Calculated properties

When strontium calcium phosphide (SrCaP₄) in C2, No. 5 is calculated with r²SCAN, the average first-shell bond length around the P site is 2.162 angstrom.

We ran LDA (VWN) on sodium indium bismuth hydride (NaInBiH) in P6₃mc, No. 186 (remark: doubtful: the gap is so narrow that the bands may be crossed or inverted) and found that its calculated E_g (direct) is 0.062 eV.

We ran rev-vdW-DF2 on Ge₈SiC₇ in P3m1, No. 156 (at 1 GPa) and found that its volume is 13.5 A^3/atom.

When the Pt-Co-Al compound Pt₂CoAl₃ in P4/mmm, No. 123 is calculated with LDA (remark: doubtful: it includes the strain energy of another functional's geometry), the E_f is -0.83 eV atom⁻¹.

When Pt₂Ge₂TeSe in P2₁, No. 4 (+2% uniaxial strain parallel to [010]) is calculated with GW (G0W0 from HSE06), the calculated E_g (direct) is 1.414 eV.

When TaNbN2 in Imm2 (-2% biaxial strain in the (001) plane) is calculated with PBEsol, the longest N bond length in the first coordination shell is 2.250 angstrom and the lattice strain Δd/d_0 of the (001) planes is 0.980 %.

When MoWO6 in P4mm (-2% biaxial strain in the (001) plane) is calculated with PBEsol, the lowest ω_opt(Γ) (< 0 if imaginary) is -457.2 cm-1.

When Mg3Pt3Cu2 in Immm is calculated with r²SCAN, the E_f is -0.60 eV atom⁻¹.